Calculated properties

interstitially incorporated Si in amorphous Ru70Ta30, atom relaxed after insertion at the largest voids, unweighted mean over sites by PBEsol on r²SCAN geometries (remark: not checked against measurements; a learned potential made the glass) → solution energy with bulk silicon as the reference state -1.43 eV
low-density amorphous InGaZnO4 (5.53 g/cm³), Ga atom (bonded to 5 O; to 4 O without the defect; 3.21 Å from the defect) at an O vacancy holding two H (charge +2; as one H on metal and a hydroxyl; the missing O was bonded to 1 In, 1 Ga and 1 Zn; nearest metals Zn at 1.9 Å, In at 2.1 Å, Ga at 2.7 Å, Zn at 3.4 Å and Zn at 3.4 Å) by r2SCAN (remark: such values missed their lab check; a learned potential made the glass) → ⁷¹Ga quadrupolar coupling constant C_Q 14.8 MHz, electric field gradient asymmetry parameter 0.56